Simulation summary

| Crystal | System | Method | Shortest Hf-O bond distance [Å] | Length of the longest hafnium–oxygen bond [Å] | Hf–O bond length to the adsorbate [Å] |
|---|---|---|---|---|---|
| hydroxylated m-HfO$_2$(-111) slab with 2.3 singly coordinated and 2.3 bridge-bonded OH groups per nm² of surface | surface Hf atom (bonded to 6 O, and to O of the adsorbate; 1.6 Å below the adsorbate-free surface's top heavy atom; one of 2 alike) beside intact adsorbed Si(nPr)(OMe)3, θ = 0.76 nm⁻² | r2SCAN+rVV10 | 2.01 | 2.30 | 2.14 |